Calculated properties

compound  case  method  remark  ¹⁷O quadrupolar coupling constant C_Q [MHz]
InGaZnO$_{4}$ with an amorphous structure  O atom (bonded to 3 In and 1 Ga; 3.30 Å from the defect) at interstitial H (charge -1; as a hydroxyl; nearest metals Zn at 2.2 Å, Ga at 2.4 Å, Ga at 2.6 Å, In at 2.7 Å and Ga at 3.1 Å)  LAK on r²SCAN geometries  such values missed their lab check; a learned potential made the glass; the structure isn't a minimum in HSE06; metals trap two of the electrons, and in HSE06 such forms are almost never as stable as charge +1; includes a lasting rearrangement of the glass  2.36